[DFT (r2SCAN)] In3NAsSb (P3m1, #156), biaxially strained by +0.8% in the (0001) plane: mean atomic volume = 26.1 Å^3/atom